DFT results

amorphous Al2O3 with 7.2 OH/nm², reaction O-H* + CoCp(CO)2 → O-Co(CO)2* + CpH (CoCp(CO)2 = dicarbonyl(cyclopentadienyl)cobalt), 1.11 nm² surface unit cell, gas-phase pressure of 10 Pa by transition-state theory on ωB97M-V//r2SCAN+rVV10 (remark: r2SCAN+rVV10 missed its lab check on sticking probabilities; one patch of a glass that a learned potential made; the slab has a lower form) => log10 of the reverse rate constant in s⁻¹ (250 °C) 5.5, log10 of the reaction probability per collision (250 °C) -13.3
clean Ru(0001) surface, reaction Hf(NMe2)4 → C8H23HfN4* + H* (by C-H scission; Hf(NMe2)4 = tetrakis(dimethylamido)hafnium) at a full inhibitor layer of diethyl sulfide (bound by Et2S → C2H5S* + C2H5*; 2.5 per nm²), less one molecule per cell,, 1.57 nm² surface unit cell, gas-phase pressure of 10 Pa by transition-state theory on optB88-vdW//r2SCAN+rVV10 (remark: not checked against measurements; no path to this product was searched; the inhibitors move aside, over an unknown barrier; with estimated vibrations) => log10 of the reverse rate constant in s⁻¹ (250 °C) 3.0